DFT results

r²SCAN+U run on TaWO4 [Cmmm, No. 65] finished: shear modulus = 78 GPa, Young's modulus E = 210 GPa
r²SCAN+D4 run on AlSiSe [R-3m] finished: shear modulus = 22 GPa, Young's modulus E = 56 GPa
r2SCAN run on LiZr2Ge2 [P4/mbm, No. 127] finished: shear modulus = 77 GPa, Young's modulus E = 186 GPa
r2SCAN run on CaCdHf2O6 [R3, No. 146] finished: shear modulus = 59 GPa, Young's modulus E = 156 GPa
r2SCAN run on Li4NiPdCu2H12 [R-3m] finished: shear modulus = 45 GPa, Young's modulus E = 114 GPa
r2SCAN run on LaPd2Hg3 [P6/mmm, No. 191] finished: shear modulus = 22 GPa, Young's modulus E = 61 GPa
r2SCAN run on Li2Ni19Si6O32 [R3m, No. 160] finished: shear modulus = 101 GPa, Young's modulus E = 259 GPa
r²SCAN+U run on Al2VO4 [Imma, No. 74] finished: shear modulus = 111 GPa, Young's modulus E = 285 GPa